Calculations on Co<sub>3</sub>MoSi<sub>5</sub> in I-4m2 with DFT-PBEsol yield a volume per atom of 13.0 Å3/atom.